With r²SCAN, we obtain for a Si-on-Sn substitution (Si(Sn)) in SnIn2Rh2 in P4/mbm (1 in 6) an average DOS within approximately ±0.4 eV of the Fermi level of 0.427 states/eV per atom.

Calculations on TaMo3Se4Te4 in P1 with HSE03 yield an average DOS within approximately ±0.4 eV of the Fermi level of 0.288 states/eV per atom.

Calculations on a neutral Al interstitial (Al(i)) in AlZn4Ca2Ge3 in P-4m2 (40-atom cell) with vdW-DF-cx yield an average DOS within approximately ±0.4 eV of the Fermi level of 0.216 states/eV per atom.

With HSE, we obtain for NiRh2MgC in P4/mmm an average DOS within approximately ±0.4 eV of the Fermi level of 0.152 states/eV per atom.

With HSE12, we obtain for a neutral Hf vacancy (14-fold site) in Hf3Rh4In in R-3m (32-atom cell) an average DOS within approximately ±0.4 eV of the Fermi level of 0.470 states/eV per atom.

Calculations on a Cr-on-Zr substitution (Cr(Zr)) in 1T-zirconium ditelluride (1 in 9) with LDA yield an average DOS within approximately ±0.4 eV of the Fermi level of 0.331 states/eV per atom, a spin polarisation of the electronic states near the Fermi level of 8.85 %, a total magnetization of the cell of 2.628 Bohr magnetons and a largest on-site spin moment of 2.829 Bohr magnetons.

Calculations on Sb substituting for Nb in Ta2NbMoSe8 in P-6m2 (1 in 4) with LDA (remark: doubtful: the cells may differ in a second way, such as a distortion that only some of them made, so their differences needn't come from the stated change) yield an average DOS within approximately ±0.4 eV of the Fermi level of 0.496 states/eV per atom.

With r2SCAN+rVV10, we obtain for a Si-on-S substitution (Si(S)) in 1T-niobium disulphide (12.5% Si) an average DOS within approximately ±0.4 eV of the Fermi level of 0.475 states/eV per atom.

Calculations on C substituting for B (9-fold site) in Ba2Pd5B4 in C2/m (1 in 12) with r²SCAN yield an average DOS within approximately ±0.4 eV of the Fermi level of 0.245 states/eV per atom.

With rev-vdW-DF2, we obtain for CoV3Ta2 in R-3m an average DOS within approximately ±0.4 eV of the Fermi level of 1.110 states/eV per atom.

Calculations on Sb10Se3 in R-3m with r2SCAN+rVV10 yield an average DOS within approximately ±0.4 eV of the Fermi level of 0.145 states/eV per atom.

Calculations on a C-on-N substitution (C(N)) in AuMn3N in Pm-3m (1 in 8) with r2SCAN+rVV10 (remark: not the ground state) yield an average DOS within approximately ±0.4 eV of the Fermi level of 0.284 states/eV per atom, a spin polarisation of the electronic states near the Fermi level of -6.81 %, a total magnetization of the cell of 86.91 Bohr magnetons and a largest on-site spin moment of 3.440 Bohr magnetons.

With r²SCAN, we obtain for a neutral Rb vacancy defect (v(Rb)) in OsRb2F6 in P-3m1 (27-atom cell) an average DOS within approximately ±0.4 eV of the Fermi level of 0.198 states/eV per atom, a spin polarisation of the electronic states near the Fermi level of -99.96 % and a total magnetization of the cell of 7 Bohr magnetons.

With OFR2, we obtain for MnP-type NiSi in Pnma an average DOS within approximately ±0.4 eV of the Fermi level of 0.275 states/eV per atom.

Calculations on Au3Ni2Ti3 in P-62m with r2SCAN+rVV10 (remark: doubtful: the average over energy may be far from the value at the Fermi level itself, and can even change the other way) yield an average DOS within approximately ±0.4 eV of the Fermi level of 0.781 states/eV per atom.

Calculations on a neutral Al vacancy (next to 8 Ag and 4 Al) in Ag6Al5 in Cm (33-atom cell) with GGA-PBEsol yield an average DOS within approximately ±0.4 eV of the Fermi level of 0.317 states/eV per atom.